Simulation summary

Compound  System  Functional  Remark  Lowest-energy charge state throughout the monolayer WSe₂ gap [e]
an O vacancy near the interface of amorphous HfO2 on monolayer WSe2  6.3 Å into the amorphous HfO2 from interface 2, at a site bonded to 3 Hf  HSE06+D3(BJ)  one site in one model; shallow levels aren't counted; the defect moves or rebonds away from this site; a lower structure may be missing  2